At the revPBE level, the (1 0 0) beta-Ga₂O₃ surface (11.9 Å slab) shows a theoretical smallest direct gap of 2.332 eV. In the lab, bulk Ga2O3 (β, C2/m) shows a smallest direct gap of 4.9 eV (ARPES).
According to DFT (LDA), tetragonal LiOH in P4/nmm has a theoretical smallest direct gap of 4.166 eV.
At the HSE06@PBE level, the (112̄0) trigonal Sn₂PbSeTe₂ surface in P3m1 (4.4 Å slab) shows a theoretical smallest direct gap of 1.445 eV.
At the HSE06@PBE level, a sheet of GaS in R3m (3 layers) shows a theoretical smallest direct gap of 2.849 eV. In the lab, bulk GaS (hexagonal, P63/mmc) shows a smallest direct gap of 3.05 eV.
At the HSE06@PBE level, the (1 1 0) B3 MgSe surface (12.6 Å slab) shows a theoretical smallest direct gap of 3.691 eV. Measurements on bulk MgSe (zinc blende, F-43m) find a band gap of 4.05 eV (300 K).
At the rVV10 level, orthorhombic ordered W₀.₅Mo₀.₅O₃ in Amm2 shows a theoretical smallest direct gap of 0.961 eV.
At the GLLB-SC level, the (0 0 1) Si surface (H-capped slab of thickness 8.2 Å) shows a theoretical smallest direct gap of 2.418 eV. In experiments on bulk Si (diamond, Fd-3m), the smallest direct gap is 3.35 eV (0 K, at zone centre).
At the DFT-PBE level, the (112̄0) rhombohedral ordered Ga₀.₂₅Al₀.₇₅P₀.₂₅As₀.₇₅ surface in R3m (4.0 Å slab) shows a theoretical smallest direct gap of 2.045 eV.